First-principles data

ordered Hf₀.₅Zr₀.₅O₂ (Pc), Al_Zr, polar orthorhombic phase, Hf and Zr in alternate (001) planes, charge +1, spin 1, about C1 symmetry, nucleus: O with 2 Zr at 2.00 to 2.25 Å and 1 Hf at 2.13 Å, 2.69 Å from the atom with the most spin by DFT-HSE06 (remark: a lower, rearranged state exists) => local p-channel spin population (PAW-sphere projection) 0.041 electrons